crystal & system & functional & density of states within about 0.2 eV of the Fermi level [states/eV per atom] \\
\hline
Ti$_{2}$Te$_{3}$S & isolated sheet & DFT-PBEsol & 0.642 \\